RPBE//rev-vdW-DF2 run on SiH₄ adsorbed on O-precovered Mo(110) with 8.0 O atoms per nm², lateral cell area: 1.12 nm² (remark: the same calculation in rev-vdW-DF2 missed its lab check on clean surfaces; the layer rearranges into a higher form than its reference, and a lower one may exist; an adsorbed state may be short-lived; it may split as it lands) finished: adsorption energy, with more negative values meaning stronger binding = -1.22 eV, ΔE_ads relative to the clean surface (positive = weaker adsorption) = 0.61 eV
HSE06-D3//r2SCAN+rVV10 run on Ti(NMe2)4 adsorbed on amorphous Si3N4 with 4.3 NH2 and 4.3 NH per nm², undissociated, 0.86 molecules/nm² (remark: not checked against measurements; partly dissociated, with a bond stretched by over 18%; one small patch, and a learned potential made the glass; the surface is metastable, as it has a lower form; a bond of the surface opens) finished: Ead (negative values indicate attraction to the surface) = -1.24 eV
r2SCAN+rVV10 run on N₂O/a-SiO₂ (dried surface, strained exposed Si, 1.4 free OH nm⁻²), undissociated, 0.69 molecules/nm² (remark: this method missed its lab check; one small patch, and a learned potential made the glass; the surface is metastable, as it has a lower form) finished: Ead (negative values indicate attraction to the surface) = -0.35 eV
vdW-DF2 run on MeCHO adsorbed on Ru(0001), with a quarter layer of O in hcp hollows (2×2), undissociated, 0.99 molecules/nm² (remark: not checked against measurements) finished: Ead (negative values indicate attraction to the surface) = -0.83 eV
optB88-vdW//rev-vdW-DF2 run on Ir(MeCp)(cod) adsorbed on Ir(111) precovered with 0.6 (MeCp) per nm², 1.61 nm² cell, cod: 1,5-cyclooctadiene (remark: the same calculation in rev-vdW-DF2 missed its lab check on clean surfaces) finished: adsorption energy, with more negative values meaning stronger binding = -1.36 eV
HSE06-D3//r2SCAN+rVV10 run on AlF3 adsorbed on hydroxylated α-Al2O3(0001), with 15.3 bridging OH per nm², coverage 0.73 per nm², intact (remark: not checked against measurements; counts from the monomer, though the vapour can be largely dimers) finished: Ead (negative values indicate attraction to the surface) = -2.86 eV
r2SCAN+rVV10 run on SiF2 adsorbed on Si(100)-(2×1), with one H on each dimer atom, coverage 0.85 per nm², intact (remark: not checked against measurements; at best metastable, as a reacted form is lower in r2SCAN+rVV10) finished: Ead (negative values indicate attraction to the surface) = -0.41 eV
rev-vdW-DF2//r2SCAN+rVV10 run on SiMeCl3 adsorbed on amorphous HfO2 with 6.7 OH per nm², undissociated, 0.84 molecules/nm² (remark: not checked against measurements; one small patch, and a learned potential made the glass; at best metastable, as a reacted form is lower in r2SCAN+rVV10; a bond of the surface opens) finished: Ead (negative values indicate attraction to the surface) = -0.90 eV
ωB97M-V//r2SCAN+rVV10 run on SiMe3(NHSiMe3) adsorbed on amorphous InGaZnO4 with 6.9 OH per nm², coverage 0.86 per nm², intact (remark: not checked against measurements; one small patch, and a learned potential made the glass; the surface is metastable, as it has a lower form) finished: Ead (negative values indicate attraction to the surface) = -1.33 eV
rev-vdW-DF2//r2SCAN+rVV10 run on AlMe2Cl adsorbed on GaN(10-10), with one F on each top Ga and one H on each top N, undissociated, 1.01 molecules/nm² (remark: not checked against measurements; counts from the monomer, though the vapour can be largely dimers; at best metastable, as a reacted form is lower in r2SCAN+rVV10) finished: Ead (negative values indicate attraction to the surface) = -1.16 eV
RPBE//rev-vdW-DF2 run on CH₃OH adsorption on Ru/Si-terminated CsCl-type RuSi(110) (remark: the same calculation in rev-vdW-DF2 missed its lab check) finished: adsorption energy, with more negative values meaning stronger binding = -0.02 eV, formation energy (gas-phase references: CH₄, H₂O, H₂) = 1.26 eV
r2SCAN+rVV10//rev-vdW-DF2 run on CoCp(CO)2 adsorbed on Al/Co-terminated CoAl(110) (remark: the same calculation in rev-vdW-DF2 missed its lab check; the program warned about an electronic state; the slab's lower magnetic state isn't used) finished: adsorption energy, with more negative values meaning stronger binding = -3.22 eV, E_form using solid Co and CH₄, H₂O and H₂ gases as references = 8.00 eV
rev-vdW-DF2 run on RuCpEt(CO)2 adsorbed on bare TiN(100), undissociated, 0.86 molecules/nm² (remark: the same calculation in r2SCAN+rVV10 missed its lab check) finished: Ead (negative values indicate attraction to the surface) = -1.28 eV
ωB97M-V//r2SCAN+rVV10 run on Si₂Cl₆ adsorbed at the bare (101) facet of anatase-phase TiO₂, undissociated, 0.86 molecules/nm² (remark: not checked against measurements; at best metastable, as a reacted form is lower in r2SCAN+rVV10) finished: Ead (negative values indicate attraction to the surface) = -0.95 eV
r2SCAN+rVV10//rev-vdW-DF2 run on C₂H₂ adspecies on the Si termination of NbSi₂(101̄2) (remark: the same calculation in rev-vdW-DF2 missed its lab check) finished: adsorption energy, with more negative values meaning stronger binding = -2.96 eV, formation energy referenced to gas-phase CH₄ and H₂ = 1.95 eV
optB88-vdW//rev-vdW-DF2 run on CH₂CO adspecies on the Si termination of CoSi₂(111) (remark: the same calculation in rev-vdW-DF2 missed its lab check) finished: adsorption energy, with more negative values meaning stronger binding = -1.64 eV, formation energy (gas-phase references: CH₄, H₂O, H₂) = 2.14 eV